First-principles data

- monoclinic Ba1 Cu1 Sb1 Se3 (P21/m): hybrid DFT (HSE06) ΔHf -0.93 eV/atom
- ZnRh2O4 (Fd-3m), temperature: 300: Boltzmann equation in PET-MAD, on a structure that the potential relaxed and DFT didn't wave-like tunneling fraction of κL at 300 K from the Boltzmann transport equation with a machine learning potential 1 %, MLIP-BTE ratio of four-phonon to total scattering for heat-conducting modes at T = 300 K 7 %, Λ at κ_cum/κL = 0.5 (MLP-based phonon BTE, 300 K) 144.0 nm
- trigonal Be2 Br3 F1 (P-31m): DFT (PBEsol) magnetization M 0.00 μ_B/atom
- rhombohedral Al2 B2 Ba1 O7 (R32): DFT (PBEsol) ΔHf -2.87 eV/atom
- orthorhombic Cd1 O3 Sn1 (Pnma): Boltzmann equation in r²SCAN r²SCAN-calculated mean κph at 300 K 4.14 W/m·K
- monoclinic Ca2 S3 Y1 (C2/m): r²SCAN, for the best-conducting or the mean polarisation ħω_p of the lowest plasmon (most conductive polarisation or polarisation average) 1.84 eV
- Ba3Mn2Cd4Sb6 (C2/m): r²SCAN+rVV10 mh* along the lightest direction 0.14 m_e, effective hole mass mh* along the direction of largest mass 1.00 m_e, DOS effective mass md* for holes 0.39 m_e, vertical energy spacing from the valence band edge to the next band below 0.09 eV, smallest separation ΔE_min to the next band for near-edge hole states 0.01 eV, absolute VBM offset between spin channels 0.00 eV
- tetragonal C5 Ho1 Ta4 (I4/m): DFT (r2SCAN) ΔHf -0.64 eV/atom
- trigonal Ge4 K2 Lu3 Zn6 (P-3m1): DFT (r2SCAN) smallest principal plasma frequency 0.36 eV, resistivity–MFP product 31.4 10⁻¹⁶ Ω m², best-axis resistivity scaling figure of merit ρ0 × λ 21.2 10⁻¹⁶ Ω m², (ρλ)_max (worst axis) 935.8 10⁻¹⁶ Ω m², rms Fermi velocity 4.90 10⁵ m/s, ωp,mid/ωp,min 10.0
- tetragonal As2 Be3 (I-42d): an independent-particle absorption spectrum (r²SCAN+rVV10, shifted to HSE06's gap) photon energy at α = 1 × 10⁴ cm⁻¹ 2.48 eV, independent-particle electronic dielectric constant 9.90, spread in the absorption edge across light polarizations 0.19 eV, calculated offset of the absorption edge above Eg 1.36 eV
- tetragonal Al1 B1 Cs2 H8 O8 (P4/n): hybrid DFT (HSE06) calculated direct gap Eg^dir 6.69 eV
- tetragonal Ge1 Hf2 O8 Zr1 (I-42m): DFT (r2SCAN) ΔHf -3.29 eV/atom
- tetragonal O2 Se1 (P42/mbc): the Bethe-Salpeter equation (on r²SCAN's bands) lowest singlet exciton binding energy from the Bethe–Salpeter equation 1.109 eV, energy of the first bright exciton relative to the lowest singlet exciton 19 meV, energy of the first non-dark singlet exciton relative to the lowest singlet 19 meV, total oscillator strength of the lowest bright exciton 3.64 per nm³, oscillator strength f of the lowest-energy bright exciton, maximized over light polarization 10.9 per nm³, singlet–triplet energy gap ΔEST 565.4 meV
- tetragonal Cd4 Sc1 Zr3 (I4/mmm): DFT (r2SCAN) density ρ 7.38 g/cm^3, decomposition energy ΔEd (compound minus competing phases) 33 meV per atom, cohesive energy Ec 3.33 eV/atom, electronic density of states at the Fermi level N(EF) 0.41 per eV per atom
- monoclinic Ge1 H3 Rb1 (P21/m): hybrid DFT (HSE06) calculated direct gap Eg^dir 3.30 eV
- hexagonal Ge1 Na1 P1 (P63mc): r²SCAN, averaged at 300 K mean hole effective mass mh* 0.457 m_e
- orthorhombic La2 Ni2 Yb1 (Cmmm): DFT (r2SCAN) calculated band gap 0.00 eV
- hexagonal Ac2 Cu2 I1 (P-6m2): r²SCAN+rVV10 ΔHf -0.67 eV/atom
- rhombohedral Ca1 F3 K1 (R-3c): DFT (r2SCAN) ΔHf -3.71 eV/atom
- LiNb2O5 (Cmcm): r²SCAN, for the best-conducting or the mean polarisation ħω_p of the lowest plasmon (most conductive polarisation or polarisation average) 2.17 eV
- ZrRu3C (Pm-3m): DFT (PBE) ΔHf -0.34 eV/atom
- orthorhombic In2 K1 Na4 (Pmmn): r²SCAN+rVV10 mean atomic volume 33.6 Å³ per atom
- tetragonal As1 Mg1 Ni1 (P4/nmm): DFT (r2SCAN) r2SCAN resistivity of a square wire of width 8 nm at 300 K 47.5 μΩ cm
- double perovskite Ba2InNbO6: PBEsol, of the electrons alone, at long wavelengths refractive index n 2.228, linear birefringence 0.000